First-principles data

Formula	System	Theory	Remark	Result
reaction Al(dmap)I2* → AlI2* + dmap* on Al/Cu-terminated θ-CuAl2(101)	dmap: 1-dimethylamino-2-propoxide	RPBE//rev-vdW-DF2	an earlier saddle may be higher; the reactant is unbound in this method, so this means little	activation energy from the adsorbed reactant 0.70 eV
reaction Ti(CH3)2Cp2* → Ti(CH2)(CH3)Cp2* + H* on Si/Ti-terminated Ti5Si3(0001)	-	optB88-vdW//rev-vdW-DF2	the same calculation in rev-vdW-DF2 missed its lab check; the program warned about an electronic state; only an estimate, as no saddle converged	activation energy from the adsorbed reactant 0.69 eV; transition-state energy relative to the gas-phase reactant -1.13 eV
elementary step CH<sub>3</sub>CH(CH<sub>3</sub>)OH(ads) → CH<sub>3</sub>CH(CH<sub>3</sub>)O(ads) + H(ads) on Mo(110) at a toluene precoverage of 1.1 nm⁻²	supercell area of 1.75 nm²	rev-vdW-DF2	this method missed its lab check on clean surfaces' barriers	activation energy from the adsorbed reactant 0.24 eV
elementary step *SiBr<sub>3</sub>Cl → *SiBr<sub>3</sub> + *Cl on tetragonal-phase MoSi<sub>2</sub>(110) with mixed Mo/Si termination	-	r²SCAN+rVV10//rev-vdW-DF2	the same calculation in rev-vdW-DF2 missed its lab check; the barrier may be too low, as DFT didn't follow the whole path	activation energy from the adsorbed reactant 0.43 eV; transition-state energy relative to the gas-phase reactant -1.88 eV
splitting of surface-bound C<sub>2</sub>H<sub>2</sub> into surface-bound CHC and H on the Al/Rh-terminated (110) face of RhAl already carrying 15.8 adsorbed aluminum atoms per square nanometer	supercell area of 1.01 nm²	r²SCAN+rVV10//rev-vdW-DF2	the same calculation in rev-vdW-DF2 missed its lab check on clean surfaces' barriers; the surface itself rearranges	activation energy from the adsorbed reactant 1.86 eV; transition-state energy relative to the gas-phase reactant -0.27 eV; ΔΔE_TS (covered − clean, each vs. gas phase) 0.84 eV
SiCH3* → CH3* + Si* on the Ni-terminated (100) surface of δ-Ni2Si (b < a < c setting) with 2.9 PF3/nm² preadsorbed	surface cell area 1.05 nm²	optB88-vdW//rev-vdW-DF2	the same calculation in rev-vdW-DF2 missed its lab check on clean surfaces' barriers	activation energy from the adsorbed reactant 1.18 eV; reverse reaction barrier with respect to separately adsorbed products 0.77 eV; ΔΔE_TS (covered − clean, each vs. gas phase) 0.29 eV
surface reaction SiI<sub>2</sub>N(C(CH<sub>3</sub>)(NCH(CH<sub>3</sub>)<sub>2</sub>))(CH(CH<sub>3</sub>)<sub>2</sub>)(ads) → SiIN(C(CH<sub>3</sub>)(NCH(CH<sub>3</sub>)<sub>2</sub>))(CH(CH<sub>3</sub>)<sub>2</sub>)(ads) + I(ads) on CoSi<sub>2</sub>(110) with Co/Si termination	-	r²SCAN+rVV10//rev-vdW-DF2	the same calculation in rev-vdW-DF2 missed its lab check; the saddle has no imaginary mode on a rigid slab	activation energy from the adsorbed reactant 0.14 eV
SiICH<sub>2</sub>CHCH<sub>2</sub>* dissociation to CH<sub>2</sub>CHCH<sub>2</sub>* and SiI* on the mixed Ni/Si termination of NiSi(010) (b < a < c setting)	-	RPBE//rev-vdW-DF2	the saddle has no imaginary mode on a rigid slab; the barrier may be too low, as DFT didn't follow the whole path	activation energy from the adsorbed reactant 0.79 eV
the reaction Hf(CH3O)(MeCp)2(CH3)(NH2)* → Hf(CH3O)(MeCp)2(NH2)* + CH3* on Hf/N-terminated HfN(100)	-	optB88-vdW//rev-vdW-DF2	the same calculation in rev-vdW-DF2 missed its lab check; only an estimate, as no saddle converged	activation energy from the adsorbed reactant 0.94 eV
reaction Ir(CH2CHCHCH2)(Cp)* → Ir(cyclo[CCHCHCHCH])(CH2CHCHCH2)* + H* on Ir(111) precovered with 5.6 NH per nm²	supercell area of 1.61 nm²	r²SCAN+rVV10//rev-vdW-DF2	the same calculation in rev-vdW-DF2 missed its lab check on clean surfaces' barriers; the layer rearranges into a lower form than its reference; the layer has a lower arrangement that the search missed; counts from the reactant's rearranged layer; the top may be too high, as its layer is in a higher form than the reactant's; the search may have missed a lower arrangement of the layer	activation energy from the adsorbed reactant 0.51 eV
CHCC* dissociation into CHC* and C* on the Al-terminated NiAl(100) surface	-	optB88-vdW//rev-vdW-DF2	the same calculation in rev-vdW-DF2 missed its lab check; a much lower path may exist	activation energy from the adsorbed reactant 2.12 eV
H-transfer step from adsorbed CHCHCHCHCCHCH to the Rh(100) surface, CHCHCHCHCCHCH* → CHCHCCHCHCHC* + H*	-	r²SCAN+rVV10//rev-vdW-DF2	the same calculation in rev-vdW-DF2 missed its lab check	activation energy from the adsorbed reactant 0.55 eV